Computed values

| crystal | symmetry | system | functional | remark | result |
|---|---|---|---|---|---|
| atomic hydrogen overlayer on the molybdenum/nitrogen-terminated (001) facet of beta-phase Mo₂N | - | 1.08 nm² cell | rev-vdW-DF2 | not checked against measurements; at best metastable in rev-vdW-DF2 | mean reaction energy per adsorbate for forming the adlayer from H₂(g), at 16.7 nm⁻² -0.18 eV; mean reaction energy per adsorbate for forming the adlayer from H₂(g), at 20.4 nm⁻² -0.11 eV; mean reaction energy per adsorbate for forming the adlayer from H₂(g), at 22.2 nm⁻² -0.07 eV; mean reaction energy per adsorbate for forming the adlayer from H₂(g), at 23.1 nm⁻² -0.03 eV |
| amorphous gallium zinc oxide with an atomic Ga:Zn ratio of 1:5 | - | O atom (bonded to 4 Zn at 1.88 to 2.06 Å), defect-free, quenched sample 1 | LAK on r2SCAN geometries | such values missed their lab check; a learned potential made the glass; the sign means little, as η is near 1 | ¹⁷O C_Q 2.19 MHz |
| reaction Mo((CH3)3CN)(N(CH3)2)* → Mo(N(CH3)2)* + (CH3)3CN* on Si-terminated Mo5Si3(110) | - | - | harmonic transition-state theory on optB88-vdW//rev-vdW-DF2 | the same calculation in rev-vdW-DF2 missed its lab check on barriers; no saddle was found on the path | log10 of the reverse rate coefficient in s⁻¹ per surface site at 300 °C, for unit coverages of the reacting species 9.7 |
| amorphous Al₂O₃ with 7.2 OH per 100 Å² of surface | - | reaction [C2H3O2]* + MoCp2H2 → H* + [C2H3O2]MoH(C5H5)2* (MoCp2H2 = bis(cyclopentadienyl)dihydridomolybdenum) at a full inhibitor layer of acetic acid (bound by AcOH + OH* → C2H3O2* + H2O; 5.4 per nm²), less one molecule per cell,, 1.11 nm² cell, gas at 10 Pa | transition-state theory on r2SCAN+rVV10 | not checked against measurements; from a constrained structure, not a true saddle; one patch of a glass that a learned potential made; the product can fall back, so it assumes a further step that takes 1 s; the reference layer relaxed to a lower form; the slab has a lower form; with estimated vibrations | log10 of the net turnover frequency in s⁻¹ at 150 °C, neglecting competing reactions -28.3; log10 of the net turnover frequency in s⁻¹ at 250 °C, neglecting competing reactions -25.5; log10 of the net turnover frequency in s⁻¹ at 350 °C, neglecting competing reactions -23.6 |
| indium gallium zinc oxide | R3m, No. 160 | Pt substituting for In, ordered model, charge +1 | PBEsol | its small supercell probably lowers the symmetry | on-site force constant of Pt along the softest direction 35.7 eV/Å²; Pt self-force constant in the principal direction of intermediate stiffness 43.9 eV/Å²; Pt self-force constant along the stiffest principal axis 43.9 eV/Å² |
| clean InN(10-10) | - | reaction Mg (adatom) + In (top layer) → Mg (top layer) + In (adatom) (incorporation of an adatom), 1.61 nm² cell | rev-vdW-DF2//r2SCAN+rVV10 | not checked against measurements | energy of incorporation, negative when favorable -1.19 eV |
| amorphous indium zinc oxide with an atomic In:Zn ratio of 1:1 | - | Zn atom (bonded to 4 O; 3.85 Å from the defect) at interstitial H (charge +1; as a hydroxyl; nearest metals In at 2.5 Å, In at 2.7 Å, In at 2.7 Å, Zn at 2.8 Å and Zn at 2.9 Å) | r2SCAN | not checked against measurements; a learned potential made the glass; includes a lasting rearrangement of the glass; without the cell's charged background, about 0.2 eV higher per unit of positive charge; with the core hole its sign may differ | initial-state Zn 1s binding energy relative to the average for zinc in the defect-free film -0.09 eV; initial-state Zn 1s core-level shift (CLS) from the same atom's binding energy in the pristine structure -0.08 eV |
| gaseous SnMe3(SiMe3) | - | name: trimethyl(trimethylsilyl)tin | B2GP-PLYP-D3(BJ)//ωB97X-D3(BJ) | not checked against measurements | IP_vert 8.35 eV; adiabatic ionization potential 7.54 eV |
| fragmentation of surface-bound CNC(CH₂)NC into surface-bound CH₂CNC and CN on the (0001) face of ruthenium initially covered by 3.9 CN/nm² | - | 1.02 nm² cell | r2SCAN+rVV10//rev-vdW-DF2 | the same calculation in rev-vdW-DF2 missed its lab check on clean surfaces' barriers; the layer rearranges into a higher form than its reference, and a lower one may exist | energy barrier for the surface reaction from the adsorbed initial state 1.20 eV; reverse activation energy relative to the separately adsorbed products 0.53 eV |
| inward diffusion of H at the Al/Rh-terminated RhAl(110) surface | - | 1.3 H atoms/nm², from its most stable site up to 2.15 Å deep to that 2.15 to 4.3 Å deep | RPBE on rescaled rev-vdW-DF2 geometries | not checked against measurements | overall ΔE‡ (no ZPE correction) 0.57 eV |
| amorphous Si₃N₄ with surface densities of 4.3 NH₂ and 4.3 NH per nm² | - | reaction N-H* + SiH(NMe2)3 → N-SiH(NMe2)2* + HNMe2 (SiH(NMe2)3 = tris(dimethylamino)silane), 1.16 nm² cell, gas at 10 Pa | transition-state theory on ωB97M-V//r2SCAN+rVV10 | r2SCAN+rVV10 missed its lab check on sticking probabilities; its edge-sharing tetrahedra may be unusually reactive; one patch of a glass that a learned potential made; the adsorbed and transition states count from slightly different forms of the surface; the slab has a lower form | Arrhenius activation energy of the reaction from the adsorbed state at 250 °C 1.33 eV; log k (base 10, k in s⁻¹) for the surface reaction from the adsorbed state at 250 °C -1.3 |
| amorphous SiO₂ with 4.1 OH per 100 Å² of surface | - | reaction Mo(cht)(CO)3 → Mo(cht)(CO)2* + CO (Mo(cht)(CO)3 = tricarbonyl(cycloheptatriene)molybdenum) at a full inhibitor layer of butylphosphonic acid (bound by BuPO3H2 + OH* → PC4H10O3* + H2O; 3.4 per nm²), 1.45 nm² cell, gas at 10 Pa | transition-state theory on optB88-vdW//r2SCAN+rVV10 | not checked against measurements; from a constrained structure, not a true saddle; one patch of a glass that a learned potential made; the slab has a lower form; with estimated vibrations | log k (base 10, k in s⁻¹) for the surface reaction from the adsorbed state at 250 °C -23.8 |
| an isolated pair of neutral Ag and I atoms | - | lowest electronic state found, classical scattering by the repulsive part of the potential, by centre-of-mass energy | scalar-relativistic ωB97M-V | not checked against measurements | cross section for momentum transfer at an energy of 100 eV 5.40 Å²; cross section for momentum transfer at an energy of 300 eV 3.57 Å²; cross section for momentum transfer at an energy of 1000 eV 2.04 Å²; cross section for momentum transfer at an energy of 3000 eV 1.10 Å² |
| elementary step Ti(NH₃)Cl₃* → Ti(NH₂)Cl₃* + H* at the N/Ti-terminated (100) surface of TiN | - | - | harmonic transition-state theory on rev-vdW-DF2 | this method missed its lab check on barriers | log10 k_f(200 °C) in s⁻¹ 8.3; log10 k_f(300 °C) in s⁻¹ 8.9; log10 k_f(400 °C) in s⁻¹ 9.4; log10 of the reverse rate coefficient in s⁻¹ per surface site at 300 °C, for unit coverages of the reacting species 3.3 |
| gas-phase oxidative addition Rh(C2H4)(acac) + NH3 → RhH(C2H4)(acac)(NH2) | - | acac: acetylacetonate | ωB97X-D3(BJ) | - | internuclear distance R(N-H) of the ruptured bond in the reaction product 2.73 Å; N-H Mayer BO (cleaved bond, product) 0.04; new Rh–N bond length in the product 1.93 Å; BO_Mayer(Rh–N) of the new bond in the product 1.04; new Rh–H bond length in the product 1.50 Å; BO_Mayer(Rh–H) of the new bond in the product 0.93 |
| polar orthorhombic HfO₂ (space group Pca2_1) with 6.25% of the cations replaced by La and 3.12% by W | - | stress-free, one quasi-random Hf29La2WO64 cell, uniform polarization reversal through the tetragonal structure | HSE06 on r2SCAN+rVV10 geometries | not checked against measurements | switching barrier E_b 48.0 meV per formula unit |